Simulation summary

Ni5CuP (space group P4/mmm) by optPBE-vdW -> formation energy from the elements -0.2 eV atom⁻¹